Calculated properties

Within rev-vdW-DF2, an ordered monolayer of the amine C6H7N (R-NH2 → RNH2*, R = phenyl) on bare β-Mo2N(001) (3.69 molecules per nm², 2 per cell) (remark: not checked against measurements; r2SCAN+rVV10's magnetism here may be an artefact) is found to have a work function Φ of the uncoated substrate of 4.14 eV. An O atom (bonded to 1 Si at 1.60 Å and 1 Al at 1.67 Å with an angle of 140°; bonded to the added Al; 3.7 Å into the amorphous SiO2 from the interface) at a Si dangling bond (backed by three O) with Al in place of the Si (charge 0; 3.2 Å into the amorphous SiO2 from the interface) in a stack of SiO<sub>2</sub>/Si(001) stack was studied in HSE06 (remark: one small model of the interface), where its ground-state IAO charge of O equals -0.95 e.